Simulation summary

With PET-OMat-S (machine-learned potential), we obtain for the neutral Si_Sn defect in ordered Si₀.₅Ge₀.₂₅Sn₀.₂₅ (I2₁2₁2₁) (supercell size: 32 atoms, reference: pure elements) a formation energy of -0.2 eV.
Calculations on a neutral C vacancy (next to 3 Nb and 1 Si) in NbSiC2 (Pmn21) (32-atom cell, from the pure elements) with PBEsol yield a formation energy of 0.9 eV.
Calculations on the neutral Fe_Pt defect (site 1 of 2) in Fe1 Pt3 (I4/mmm) (in the iron-rich limit, using a cell of 32 atoms) with r2SCAN yield a formation energy of -0.9 eV.
Calculations on a neutral Ge vacancy (site 4 of 6) in SnGe6 (P-1) (28-atom cell, Ge-rich) with LDA (remark: doubtful: a label or description may not fit the structure that was computed) yield a formation energy of 1.7 eV.
Calculations on the neutral Vac_Sb defect (site 1 of 2) in ordered AlAs₀.₂Sb₀.₈ (Imm2) (supercell size: 50 atoms, reference: pure elements) with r2SCAN+D3(BJ)-ATM (remark: doubtful: it includes the strain energy of another functional's geometry) yield a formation energy of 4.0 eV.
With r2SCAN, we obtain for the neutral Al_Cu defect in Ag1 Al2 Cu2 Pt3 (Pmmm) (supercell size: 32 atoms, reference: pure elements) a formation energy of -1.0 eV.
Calculations on the neutral Ga_P defect (site 7 of 7) in Ga4 In3 P7 (R3m) (supercell size: 42 atoms, reference: pure elements) with HSE06 (remark: doubtful: it includes the strain energy of another functional's geometry) yield a formation energy of 2.9 eV.
Calculations on the neutral Pd_Pt defect in Mg2 Pd1 Pt1 (Cmmm) (supercell size: 32 atoms, reference: pure elements) with r2SCAN yield a formation energy of 0.4 eV.
Calculations on a neutral Al vacancy in YGaAl2 (P4/mmm) (32-atom cell, from the pure elements) with PBEsol yield a formation energy of 1.1 eV.
With r2SCAN, we obtain for a neutral Zr-on-Al antisite (site 1 of 2) in PbAl2ZrO6 (R3) (70-atom cell, from the pure elements) a formation energy of 0.8 eV.
Calculations on a neutral Hf-on-Sc antisite in ScHf4In5 (P4/mmm) (40-atom cell, from the pure elements) with vdW-DF-cx (remark: doubtful: it includes the strain energy of another functional's geometry) yield a formation energy of 0.7 eV.
With HSE06, we obtain for a neutral Hf vacancy (site 4 of 4) in Hf7ZrN8 (P-1) (32-atom cell, from the pure elements) (remark: doubtful: it includes the strain energy of another functional's geometry) a formation energy of 1.5 eV.
With HSE06, we obtain for the neutral Vac_Si defect (site 7 of 11) in ordered Ge₀.₃₁₂₅Si₀.₆₈₇₅ (P3m1) (in the silicon-rich limit, using a cell of 64 atoms) (remark: doubtful: it includes the strain energy of another functional's geometry) a formation energy of 3.0 eV.
With MACE-MPA-0 (machine-learned potential), we obtain for the neutral Oᵢ defect in K1 N2 Ta1 (I4̄2d) (supercell size: 32 atoms, reference: pure elements) a formation energy of -0.6 eV.
With HSE06, we obtain for a neutral Ta-on-Co antisite in Ti2Ta2Co (I4/mmm) (25-atom cell, from the pure elements) (remark: doubtful: it includes the strain energy of another functional's geometry) a formation energy of 2.0 eV.
Calculations on the neutral Vac_Al defect (site 1 of 2) in Al3 As5 B2 (I4̄m2) (supercell size: 50 atoms, reference: pure elements) with r2SCAN+D3(BJ) (remark: doubtful: it includes the strain energy of another functional's geometry) yield a formation energy of 2.8 eV.
Calculations on the neutral P_Ir defect in Ir1 P1 Te1 (P2₁3) (supercell size: 24 atoms, reference: pure elements) with OFR2 yield a formation energy of 3.3 eV.
With r2SCAN+D3(BJ), we obtain for the neutral Vac_Cd defect (site 1 of 3) in ordered CdS₀.₆Se₀.₄ (C2) (supercell size: 30 atoms, reference: pure elements) (remark: doubtful: it includes the strain energy of another functional's geometry) a formation energy of 3.9 eV.
Calculations on the neutral Vac_Nd defect in Ir1 Nd1 Si3 (I4mm) (supercell size: 25 atoms, reference: pure elements) with SOGGA (remark: doubtful: it includes the strain energy of another functional's geometry) yield a formation energy of 5.0 eV.
Calculations on a neutral Cu vacancy (next to 8 Cu and 2 Ni) in LaNiCu11 (P-1) (26-atom cell, from the pure elements) with r2SCAN yield a formation energy of 1.3 eV.
With r2SCAN, we obtain for a neutral B interstitial in PtCo7Si3Ge (Pm) (24-atom cell, from the pure elements) a formation energy of 1.0 eV.
Calculations on the neutral Mo_Nb defect in Mo3 Nb2 Si10 (Fmmm) (supercell size: 45 atoms, reference: pure elements) with HSE06 (remark: doubtful: it includes the strain energy of another functional's geometry) yield a formation energy of -0.1 eV.
Calculations on the neutral S_Se defect in ordered SnS₁.₆Se₀.₄ (P3̄m1) (supercell size: 45 atoms, reference: pure elements) with SCAN+rVV10 (remark: doubtful: it includes the strain energy of another functional's geometry) yield a formation energy of -0.3 eV.
With r2SCAN, we obtain for the neutral Cᵢ defect in Al1 Lu1 Pt1 (Pnma) (supercell size: 24 atoms, reference: pure elements) a formation energy of 1.4 eV.